Compound, Case, Functional, Remark, "Core-level Hf 4f7/2 binding energy (from the vacuum level of the adsorbate-free surface, calibrated to one measured line) [eV]"
"hydroxylated m-HfO₂(1̄11) surface with terminal OH, bridging OH and H₂O coverages of 2.3, 2.3 and 2.3 nm⁻²", "surface Hf atom (bonded to 7 O, and to F of the adsorbate; 2.4 Å below the adsorbate-free surface's top heavy atom) beside reacted XeF2 (split into Xe (with no bond to the surface) and 2 × F (on Hf)), adsorbed at an areal density of 0.76/nm²", r2SCAN ΔSCF on r2SCAN+rVV10 geometries, "its lab check passed, but had no case like this; its calibration, in a metal, may not carry over; other products may be lower; less sure for a transition metal in a compound", 21.37